DFT results

Formula & Symmetry & Case & Theory & Result \\
\hline
Ba₁₅GdMgO₄₀Sc₁₅ & #1 & - & r²SCAN & crystal density 5.30 g cm⁻³; energy relative to competing phases 40 meV atom⁻¹; crystal binding energy relative to isolated atoms 6.32 eV atom⁻¹ \\
FeSiTb & #129 & compare: mixture & RPBE against the same mixture & E_RPBE(compound) − E_RPBE(competing-phase mixture) -51 meV atom⁻¹ \\
As₇Hg₇MoP₆ & #146 & - & r2SCAN+rVV10 & volume per atom 23.9 Å³ per atom \\
K5DyO4 & Pmmn & - & HSE & volume per atom 22.3 Å³ per atom \\
CFe₁₂N₂ & #15 & - & r²SCAN & volume per atom 10.7 Å³ per atom \\
Al₂N₄Sr₃ & #52 & V_N⁰ center & r2SCAN+rVV10 & change in net magnetic moment per vacancy 1 μB \\
Cu₂GeNi₂Zn₃ & #59 & - & r2SCAN+rVV10 & G 55 GPa; tensile modulus 147 GPa \\
MoTe₄Ti & #12 & - & r2SCAN+D4 & volume per atom 27.2 Å³ per atom \\
Hf2Ta2Ni4ZnSn3 & P-42m & - & r²SCAN & G 87 GPa; tensile modulus 218 GPa \\
(132)-oriented CuInS₃Sr surface & #63 & - & r2SCAN+rVV10 & surface energy per unit area 0.64 J m-2 \\
Ag₂₃CdO₃₂Sb₇Tc & #5 & - & r2SCANh & ΔEf -0.80 eV atom⁻¹ \\
Ir₄LaSb₁₂ & #204 & - & r2SCAN+rVV10 & crystal density 9.55 g cm⁻³; crystal binding energy relative to isolated atoms 4.44 eV atom⁻¹; DOS at the Fermi level 0.498 per eV per atom \\